According to WC, Pt5Zn3 (Cmmm) (+2% uniaxial strain along [001], other dimensions held) has an electronic DOS in a window of about ±0.2 eV centered on the Fermi energy of 0.536 states/eV per atom.
According to MACE-MPA-0 (machine-learned potential), MgSe6Zn5 (R3) has a c44 of 19.41 GPa, a ν (Hill average) of 0.316, a polycrystalline longitudinal sound velocity of 4.249 km s⁻¹, a polycrystalline transverse sound velocity of 2.202 km s⁻¹ and a Debye characteristic temperature from elastic data of 253.2 K.